First-principles data

When (cyclopentadienyl)trimethoxohafnium adsorbed on a full inhibitor layer of aniline (bound by aniline + OH* → C6H6N* + H2O; 4.2 per nm²) on amorphous HfO₂ surface bearing 6.7 OH groups per nm² (1.19 nm² periodic slab model) is calculated with transition-state theory on ωB97M-V//r²SCAN+rVV10 (remark: not checked against measurements; one patch of a glass that a learned potential made; with estimated vibrations), the Arrhenius E_a for molecular desorption at 250 °C is 0.70 eV, the log10 of the first-order rate constant for molecular desorption in s⁻¹ at 150 °C is 9.9, the log10 of the first-order rate constant for molecular desorption in s⁻¹ at 250 °C is 11.6 and the log10 of the first-order rate constant for molecular desorption in s⁻¹ at 350 °C is 12.6.

When WOCl4 adsorbed on a full inhibitor layer of (dimethylamino)trimethylsilane (bound by SiMe3(NMe2) → SiC5H14N* + ½ H2; 2.0 per nm²), less one molecule per cell, on pristine W(110) (1.48 nm² periodic slab model) is calculated with transition-state theory on rev-vdW-DF2//r²SCAN+rVV10 (remark: not checked against measurements; with estimated vibrations), the Arrhenius E_a for molecular desorption at 400 °C is 4.04 eV, the log10 of the first-order rate constant for molecular desorption in s⁻¹ at 250 °C is -21.3, the log10 of the first-order rate constant for molecular desorption in s⁻¹ at 400 °C is -12.5 and the log10 of the first-order rate constant for molecular desorption in s⁻¹ at 550 °C is -7.1.